CdI2, nanosheet, under an in-plane biaxial strain of +1.5% by DFT-PBEsol -> mean distance to the nearest neighbour 2.988 Å, height between the outermost atoms 3.353 Å, shortest distance from Cd to its first shell of neighbours 2.988 Å, longest distance from Cd to its first shell of neighbours 2.988 Å
monoclinic Ge2BiSb3Te8 [Pm, #6], -2.4% (001) biaxial strain, out-of-plane dimension fixed by rev-vdW-DF2 -> mean distance to the nearest neighbour 2.964 Å, shortest distance from Te to its first shell of neighbours 2.815 Å, longest distance from Te to its first shell of neighbours 3.202 Å
cubic perovskite PbCsBr3, +2% strain along the [110] axis, no transverse cell relaxation by DFT-PBEsol -> mean distance to the nearest neighbour 3.196 Å, shortest distance from Br to its first shell of neighbours 2.941 Å, longest distance from Br to its first shell of neighbours 2.970 Å
LaPt [Cmcm], on the lattice of ZrPt by DFT-PBEsol -> mean distance to the nearest neighbour 2.760 Å, mean distance from the La site to its 7 nearest neighbours 2.824 Å
tetragonal Sn2PbO3 [P4/nmm, #129], +1.5% strain along the [001] axis, no transverse cell relaxation by rev-vdW-DF2 -> mean distance to the nearest neighbour 2.268 Å, shortest distance from O to its first shell of neighbours 2.258 Å, longest distance from O to its first shell of neighbours 2.315 Å
tetragonal ordered Hf0.2Ti0.8N [I4/m, #87], -2.4% strain along the [100] axis, no transverse cell relaxation by DFT-PBE -> mean distance to the nearest neighbour 2.088 Å, shortest distance from N to its first shell of neighbours 2.056 Å, longest distance from N to its first shell of neighbours 2.183 Å
orthorhombic ordered ZrNCl0.5Br0.5 [Pmm2, #25], +1.6% (001) biaxial strain, out-of-plane dimension fixed by PBE+D3(BJ) -> mean distance to the nearest neighbour 2.336 Å, shortest distance from N to its first shell of neighbours 2.155 Å, longest distance from N to its first shell of neighbours 2.165 Å
orthorhombic Al8Co2TaTi [Imm2, #44], +3% (001) biaxial strain, out-of-plane dimension fixed by DFT-PBEsol -> mean distance to the nearest neighbour 2.612 Å, shortest distance from Ti to its first shell of neighbours 2.680 Å, longest distance from Ti to its first shell of neighbours 3.140 Å
monoclinic PbSn6Si3 [Cm, #8], -4.5% strain along the [100] axis, no transverse cell relaxation by DFT (r2SCAN) -> mean distance to the nearest neighbour 2.553 Å, shortest distance from Pb to its first shell of neighbours 2.669 Å, longest distance from Pb to its first shell of neighbours 2.869 Å
TiCoBi [F-43m], on the lattice of ZrCoBi by DFT-PBEsol -> mean distance to the nearest neighbour 2.659 Å, mean distance from the Ti site to its 4 nearest neighbours 2.659 Å
W3MoSe8 [P-6m2], +1.5% uniaxial strain along [1-100], other dimensions held by rev-vdW-DF2 -> mean distance to the nearest neighbour 2.546 Å, shortest distance from W to its first shell of neighbours 2.548 Å, longest distance from W to its first shell of neighbours 2.558 Å
rhombohedral SnTe [R-3m, #166], with the lattice vectors of GeTe by DFT-PBEsol -> mean distance to the nearest neighbour 2.964 Å, mean distance from the Sn site to its 6 nearest neighbours 2.964 Å